Q: What does r²SCAN and HSE06 give for Y3RuO6 [R-3, no. 148]?
A: The static εr is 15.2.

Q: What does r²SCAN and r²SCAN+rVV10 give for TlF [P4/nmm]?
A: The static εr is 26.1.

As measured, Si3N4 (P31c) has a static permittivity of 7.68 (α, CVD, at 35 GHz, density 3.15 g/cm3).
Task: estimate the r2SCAN meta-GGA result for α-Si3N4 [P31c].
Answer: static εr 7.7

Task: estimate the r²SCAN+U and HSE06 result for CoFeAlO4 [P4122, no. 91].
Answer: static εr 11.8

Q: What does r²SCAN+U and HSE06 give for Ca2YWO6 [P21/c]?
A: The static εr is 25.7.

Task: estimate the r²SCAN+U and HSE06 result for Zn2Mn3O8 [C2/m, no. 12].
Answer: static εr 14.0

Q: What does r2SCAN meta-GGA give for Lu3TaO7 [P-1]?
A: The static εr is 29.3.

Q: What does r²SCAN and r²SCAN+rVV10 give for Ba3Ag2Te4 [C2/m, no. 12]?
A: The static εr is 14.2.

Q: What does r²SCAN and r²SCAN+rVV10 give for Ag2TeSeS2 [Cc]?
A: The static εr is 14.8.

Task: estimate the r2SCAN meta-GGA result for LaAgP4O12 [P21/c].
Answer: static εr 7.2

Q: What does r²SCAN and r²SCAN+rVV10 give for Cu2MgSnTe4 [I-42m, no. 121]?
A: The static εr is 13.5.

Task: estimate the r2SCAN meta-GGA result for BaBi6O4(PO4)4 [P-1, no. 2].
Answer: static εr 38.0

Q: What does r²SCAN+U and HSE06 give for Ca2V3O8 [P63, no. 173]?
A: The static εr is 39.4.

Q: What does r²SCAN and PBEsol+U give for SrCaFe2As2F2 [P4mm, no. 99]?
A: The static εr is 22.0.

Task: estimate the r2SCAN meta-GGA result for BaPdO3 [P63cm, no. 185].
Answer: static εr 14.3

Task: estimate the r2SCAN meta-GGA result for LaBiO2Se [P21/m].
Answer: static εr 28.8

Task: estimate the r²SCAN+U+rVV10 and HSE06 result for VOBr [Pmmn].
Answer: static εr 8.3

Task: estimate the r2SCAN meta-GGA result for TiMnRuSb [F-43m, no. 216].
Answer: static εr 57.3

Q: What does r2SCAN meta-GGA give for CaHfN2 [R-3m, no. 166]?
A: The static εr is 62.9.

Task: estimate the r²SCAN and r²SCAN+rVV10 result for Ag2SnTeS2 [Imm2, no. 44].
Answer: static εr 12.3

Task: estimate the r2SCAN meta-GGA result for zeolite Li-A(BW) (LiAlSiO4·H2O).
Answer: static εr 6.0

Task: estimate the r²SCAN and r²SCAN+rVV10 result for BaLaAgTeS2 [Cmcm, no. 63].
Answer: static εr 14.1

Q: What does r2SCAN meta-GGA give for Ca2MgMoN4 [Pmn21, no. 31]?
A: The static εr is 10.6.

Q: What does r2SCAN meta-GGA give for Sr2Ca2P2O [I4/mmm, no. 139]?
A: The static εr is 19.5.